DFT results

Crystal	Space group	System	Method	Result
diamond-cubic Ge	Fd-3m	Bi on Ge's site next to P on Ge's site, at the measured lattice, charge 0, C3v symmetry, local vibrational mode: the only one, 2-fold degenerate	r2SCAN meta-GGA	share of the mode's kinetic energy (on the defect's P) 0.76; share of the mode's kinetic energy (on a Ge 2.35 Å from the defect's P, the highest in share of 3 such) 0.07; share of the mode's kinetic energy (on a Ge 2.35 Å from the defect's P, the 2nd highest in share of 3 such) 0.07; share of the mode's kinetic energy (on a Ge 2.35 Å from the defect's P, the 3rd highest in share of 3 such) 0.07
quartz-type germanium oxide	-	Hᵢ–V_Ge pair, charge -1, C1 symmetry, local vibrational mode: the 3rd highest of 5, mostly of atoms other than the defect's H and O, in a phonon gap	r2SCAN meta-GGA	share of the mode's kinetic energy (on an O 1.02 Å from the defect's H) 0.74; share of the mode's kinetic energy (on a nearby Ge) 0.17; share of the mode's kinetic energy (on a nearby O) 0.03
4H-carborundum	P6₃mc, #186	substitutional vanadium impurity at the Si site next to a substitutional Mg impurity at the Si site, 4H polytype, charge -2, C1 symmetry, local vibrational mode: the 3rd highest of 4, mostly of atoms other than the defect's Mg, in a phonon gap	r2SCAN meta-GGA	share of the mode's kinetic energy (on a C 2.08 Å from the defect's Mg, the higher in share of 2 such) 0.36; share of the mode's kinetic energy (on a C 2.09 Å from the defect's Mg) 0.14; share of the mode's kinetic energy (on a C 2.08 Å from the defect's Mg, the lower in share of 2 such) 0.07; share of the mode's kinetic energy (on the defect's Mg) 0.06
zinc-blende cadmium(II) telluride	F4̄3m, #216	P_Te–P_Te pair, charge +2, C1 symmetry, local vibrational mode: the 6th highest of 7 found about its light atoms	r2SCAN meta-GGA	share of the mode's kinetic energy (on one of the defect's two P) 0.21; share of the mode's kinetic energy (on the other of the defect's two P) 0.20; share of the mode's kinetic energy (on a Cd 2.55 Å from the defect's P) 0.19; share of the mode's kinetic energy (on a nearby Te, the higher in share of 2 such) 0.11; share of the mode's kinetic energy (on a nearby Te, the lower in share of 2 such) 0.07; share of the mode's kinetic energy (on a Cd 2.73 Å from the defect's P) 0.06
bixbyite In2O3	Ia-3	Si on In's site next to Ti on In's site, charge +2, C1 symmetry, local vibrational mode: the 5th highest of 5 found about its light atoms	r2SCAN meta-GGA	share of the mode's kinetic energy (on a nearby O, the highest in share of 3 such) 0.34; share of the mode's kinetic energy (on an O 1.69 Å from the defect's Si) 0.14; share of the mode's kinetic energy (on the defect's Si) 0.11; share of the mode's kinetic energy (on an O 1.70 Å from the defect's Si) 0.10; share of the mode's kinetic energy (on a nearby O, the 2nd highest in share of 3 such) 0.08; share of the mode's kinetic energy (on a nearby O, the 3rd highest in share of 3 such) 0.06
C	Fd-3m	Ge on C's site next to interstitial C, charge +1, C1 but nearly Cs symmetry, local vibrational mode: the 2nd highest of 3 found about its light atoms	r2SCAN meta-GGA	share of the mode's kinetic energy (on the defect's C) 0.47; share of the mode's kinetic energy (on a C 1.35 Å from the defect's C) 0.29; share of the mode's kinetic energy (on a C 1.39 Å from the defect's C) 0.14; share of the mode's kinetic energy (on a C 1.30 Å from the defect's C) 0.07; angle of the motion from a ⟨111⟩ direction (for the defect's C) 15 degrees
zinc-blende SiGe	-	Sb_Si–B_Si pair, an ordered alloy, charge 0, Cs symmetry, local vibrational mode: the 2nd highest of 3	r2SCAN meta-GGA	share of the mode's kinetic energy (on the defect's B) 0.92; share of the mode's kinetic energy (on a Ge 2.15 Å from the defect's B, the higher in share of 2 such) 0.03; share of the mode's kinetic energy (on a Ge 2.15 Å from the defect's B, the lower in share of 2 such) 0.03; angle of the motion from a ⟨110⟩ direction (for the defect's B) 2 degrees
wurtzite GaN	P63mc	Al on Ga's site next to Be on Ga's site, charge 0, Cs symmetry, local vibrational mode: the 8th highest of 8, in a phonon gap	r2SCAN meta-GGA	share of the mode's kinetic energy (on the defect's Al) 0.37; share of the mode's kinetic energy (on the defect's Be) 0.09; share of the mode's kinetic energy (on an N 1.91 Å from the defect's Al) 0.06; angle of the motion from the c axis (for the defect's Al) 15 degrees
cubic calcium difluoride	-	Hᵢ–Na_Ca pair, charge 0, C2v symmetry, local vibrational mode: the 4th highest of 4, mostly of atoms other than the defect's H and Na	r2SCAN meta-GGA	share of the mode's kinetic energy (on an F 1.13 Å from the defect's H, the higher in share of 2 such) 0.50; share of the mode's kinetic energy (on an F 1.13 Å from the defect's H, the lower in share of 2 such) 0.50